| Crystal | System | Functional | Remark | C 1s core-electron binding energy (CEBE) from the adsorbate-free substrate's vacuum level on a scale anchored to one measured line [eV] |
|---|---|---|---|---|
| OH-terminated α-cristobalite SiO₂(101) bearing 4.9 single Si–OH groups per square nanometer | C atom (in C6H17HfN2; bonded to 3 H and N; 3.9 Å above the adsorbate-free surface's top heavy atom) of the adsorbed product of the step O-Hf(NEtMe)3* + H2 → O-HfH(NEtMe)2* + HNEtMe (earlier: Hf(NEtMe)4 binds at O-H and loses NEtMe as HNEtMe), 0.61 nm⁻² coverage | PBEsol ΔSCF on r2SCAN+rVV10 geometries | its lab check passed, but had no case like this; the product may have lower forms | 290.67 |